{"compound": "orthorhombic YBiHf2O8", "space_group": "Fmm2", "method": "DD-r2SCANH with spin-orbit coupling", "calculated energy gap [eV]": 3.3}
{"compound": "trigonal BaCuAlSi2S7", "space_group": "P31", "method": "DD-r2SCANH with spin-orbit coupling", "calculated energy gap [eV]": 3.2}
{"compound": "orthorhombic Ca2MgP2", "space_group": "Cmc21", "method": "GW (G0W0 from r2SCAN)", "calculated energy gap [eV]": 2.6}
{"compound": "Na3CuTa4O12", "space_group": "P42/nmc", "method": "DFT-HSE06", "calculated energy gap [eV]": 2.2}